crystal	space group	theory	elastic tensor component C44 [GPa]	VRH Poisson's ratio	longitudinal sound speed in the polycrystalline material [km s⁻¹]	aggregate shear-wave velocity VS [km s⁻¹]	Debye temperature from elastic constants [K]
rhombohedral Ta7Cu6	R-3m, No. 166	PET-OMat-S (machine-learned potential)	66.72	0.331	4.438	2.232	301.1